First-principles data

When the band of the Si-H stretch of SiH bonded to three Si (2 modes per cell) at the reacting site after the step SiH3Cl(g) → SiH3* + Cl* (at two bonded surface atoms (bare Si and bare Si)) on Si(110) covered with hydrogen except at the reacting site (cell area 1.3 nm²) is calculated with GGA-PBEsol (remark: the product may have lower forms), the average length of the stretching bonds is 1.506 Å.
When an O atom (in C2H4O2; bonded to H and C; donating an H bond to O) of reacted acetic acid (turned into C3H7O2 (with CH3 from the slab, on Si)) on amorphous SiO2 with 2.1 OSiMe3 and 2.1 OH per nm² (surface coverage 0.69 nm⁻²) is calculated with r2SCAN ΔSCF on r2SCAN+rVV10 geometries (remark: not checked against measurements; one small patch, and a learned potential made the glass; the surface is metastable, as it has a lower form; other products may be lower), the O 1s core-level shift (CLS) from the O with H and C as bonded neighbors in an isolated AcOH molecule is -2.87 eV, the initial-state part of the O 1s shift (relative to O bonded to H and C in gaseous AcOH) is -1.68 eV and the final-state (screening) part of the O 1s shift (relative to O bonded to H and C in gaseous AcOH) is -1.19 eV.
We ran transition-state theory on r2SCAN+rVV10 on (dimethylamino)trimethylsilane adsorbed on clean cobalt (0001) surface (0.84 nm² supercell) and found that its E_a(molecular desorption, 250 °C) in the Arrhenius rate law is 1.01 eV, its log10(ν_des / s⁻¹) for desorption of the intact molecule at 250 °C is 18.4, its log10 of the rate coefficient for molecular desorption in s⁻¹ at 150 °C is 6.3, its log10 of the rate coefficient for molecular desorption in s⁻¹ at 250 °C is 8.7, its log10 of the rate coefficient for molecular desorption in s⁻¹ at 350 °C is 10.2 and its log10 of the rate coefficient for molecular desorption in s⁻¹ at 450 °C is 11.3.
When hafnium dioxide [P2_1/c] (baddeleyite phase, a < b < c, β = 100°, equibiaxial tensile strain in the (010) plane, relaxed along the plane normal) is calculated with r²SCAN (remark: past the first instability in r2SCAN), the normal stress σ along the in-plane [100] direction at the highest point of the stress-strain curve (σ > 0 in tension) is 17.7 GPa, the in-plane normal stress σ ⊥ [100] at σ_max (+ for tension) is 12.3 GPa, the minimum Hf–O distance at maximum stress among atoms that are neighbors in the unstrained crystal is 2.04 Å, the maximum Hf–O bond length at peak stress (bonds as defined in the unstrained crystal) is 2.53 Å, the smallest oxygen–oxygen separation at maximum stress between atoms that were neighbours at zero strain is 2.59 Å and the d_max(O–O) at peak stress over the neighbour pairs of the undeformed lattice is 2.68 Å.